Simulation summary

Q: What does WC give for Zr2InN in P63/mmc (+2% equibiaxial strain in (11-20))?
A: The electronic density of states near the Fermi level (within about 0.2 eV) is 0.426 states/eV per atom.

Q: What does vdW-DF give for Au2HgGeTe4 in I-42m?
A: The electronic density of states near the Fermi level (within about 0.2 eV) is 0.249 states/eV per atom.

Q: What does TM give for Ru2N in P63/mmc?
A: The electronic density of states near the Fermi level (within about 0.2 eV) is 0.945 states/eV per atom.

Q: What does HSE06 give for GeSb2Se2Te2 in R-3m?
A: The electronic density of states near the Fermi level (within about 0.2 eV) is 0.044 states/eV per atom, the arithmetic mean of the Voigt and Reuss shear moduli is 34.48 GPa, the VRH Young's modulus is 83.92 GPa, the elastic stiffness constant C11 is 99.68 GPa, the elastic stiffness constant C12 is 20.51 GPa and the elastic stiffness constant C13 is 35.14 GPa.

Q: What does vdW-DF3-opt1 give for GaAl3N3As in R3m?
A: The electronic density of states near the Fermi level (within about 0.2 eV) is 0.167 states/eV per atom.

Q: What does LDA give for Sr2Zn3Al in P-6m2?
A: The electronic density of states near the Fermi level (within about 0.2 eV) is 0.691 states/eV per atom.

Q: What does r2SCAN give for CuAl2-type In2Cu?
A: The electronic density of states near the Fermi level (within about 0.2 eV) is 0.356 states/eV per atom.

Task: estimate the rev-vdW-DF2 result for Hf2GeN in P63/mmc (+2.4% biaxial strain parallel to (0001), zero out-of-plane strain).
Answer: electronic density of states near the Fermi level (within about 0.2 eV) 0.382 states/eV per atom, E(ε) − E(0) 18.65 meV atom⁻¹ and average of the two in-plane principal stresses (tension taken as positive) 7.697 GPa

Q: What does HSE06 give for GeSn8C in R3m?
A: The electronic density of states near the Fermi level (within about 0.2 eV) is 0.148 states/eV per atom.

Q: What does r2SCAN+rVV10 give for FeCu4S4 in I-42m (external pressure of 1.5 GPa)?
A: The electronic density of states near the Fermi level (within about 0.2 eV) is 0.304 states/eV per atom, the spin polarization near EF is 94.15 % and the largest on-site spin moment is 3.234 μ_B.

Q: What does HSE06 give for Pt3Au2 in P-3m1?
A: The electronic density of states near the Fermi level (within about 0.2 eV) is 0.670 states/eV per atom.

Q: What does r2SCAN give for CuSn3O4 in Amm2?
A: The electronic density of states near the Fermi level (within about 0.2 eV) is 0.240 states/eV per atom.